Simulation summary

Compound, Space group, Case, Theory, Remark, Result
tetragonal PbCdS₂, "I4̄2d, #122", -, PBEsol, -, theoretical smallest direct gap 1.699 eV
trigonal Mg₅ZnSe₃Te₃, "P3m1, #156", "+1.5% biaxial strain in the (11-20) plane, other dimensions held", HSE06, -, "theoretical smallest direct gap 2.367 eV; hole mass (harmonic mean over directions) 0.407 m_e; energy relative to the unstrained cell 3.865 meV/atom; mean in-plane stress, positive in tension 1.418 GPa"
orthorhombic BeCdZnSe₃, "Imm2, #44", "-3.6% uniaxial strain along [010], other dimensions held", HSE06, -, "theoretical smallest direct gap 2.371 eV; energy relative to the unstrained cell 10.81 meV/atom; uniaxial stress, positive in tension -4.135 GPa"
tetragonal Pb₃Sc₂O₆, "I4/mmm, #139", -, PBEsol, -, theoretical smallest direct gap 1.278 eV
trigonal Cd₃ZnS₃Te, "P3m1, #156", at 4 GPa, HSE06, -, theoretical smallest direct gap 0.696 eV
InBiO4, Cmcm, -, mBEEF, -, theoretical smallest direct gap 0.549 eV
Ge5SSe2Te2, R-3m, -, r2SCAN, doubtful: the gap is so narrow that the bands may be crossed or inverted, theoretical smallest direct gap 0.261 eV
monoclinic Cd₈SeS₃Te₄, "Pm, #6", at 3 GPa, HSE06, -, theoretical smallest direct gap 0.924 eV